{"compound": "ferroelectric orthorhombic HfO₂", "system": "vacant O site (Va_{O}), +1 charge state, spin-1/2, at the O site with 3 Hf neighbors at an average distance of 2.10 Å, near-C1 symmetry", "method": "DD-PBE0 on HSE06 geometries", "remark": "the electron may be partly the host's own", "total spin-up minus spin-down population of the Hf atoms [electrons]": 0.61, "total spin-up minus spin-down population of the O atoms [electrons]": 0.38}